Computed values

Calculations on Ta5Ge3 in I4/mcm with LAK yield an a of 6.688 Å and a c of 12.155 Å. When it is measured, a = 6.6, c = 12.01 Å (α, tetragonal).

Calculations on rock-salt sodium bromide in Fm-3m (structure from r2SCAN with the rVV10 vdW correction) with AFQMC yield an atomisation energy per atom of 3.10 eV per atom. Experimentally, it has a cohesive energy of 2.95 eV per atom.